{"compound": "Rb3NaCo2Br8", "space_group": "P-3m1", "method": "r²SCAN+U+rVV10", "enthalpy of formation [eV/atom]": -1.4}
{"compound": "Ga3Ni4Ba2Si", "space_group": "P-4m2", "method": "r2SCAN", "plasma frequency [eV]": 4.05, "square root of the mean-square Fermi velocity [×10⁵ m/s]": 4.51, "resistivity–mean free path product (ρλ) [×10⁻¹⁶ Ω m²]": 14.2, "lowest Drude plasma frequency [eV]": 2.38, "maximum Drude plasma frequency [eV]": 4.66, "ρλ product along the best axis [×10⁻¹⁶ Ω m²]": 10.8}
{"compound": "Fe2RaOS2", "space_group": "Pmmn", "method": "r2SCAN", "ΔE to next VB (same spin) [eV]": 0.00}
{"compound": "ZrMn2Al5", "space_group": "I4/mmm", "method": "r2SCAN", "reflectance at a wavelength of 450 nm [%]": 52, "reflectance at a wavelength of 550 nm [%]": 52, "reflectance at a wavelength of 633 nm [%]": 56, "reflectance at a wavelength of 650 nm [%]": 55}